First-principles data

| crystal | symmetry | case | theory | remark | ⁷³Ge Fermi contact hyperfine interaction [MHz] | ⁷³Ge dipolar hyperfine constant T (A∥ = a_iso + 2T) [MHz] |
|---|---|---|---|---|---|---|
| α-quartz GeO₂ | P3₁21 | H-Hf pair (Hᵢ–Hf_Ge), charge 0, spin 1/2, about C1 symmetry, nucleus: Ge with 4 O at 1.76 to 2.18 Å, with the most spin | r²SCAN on HSE06 geometries | this charge is never the stable one; the isotropic part lacks core polarization | -546 | -14.4 |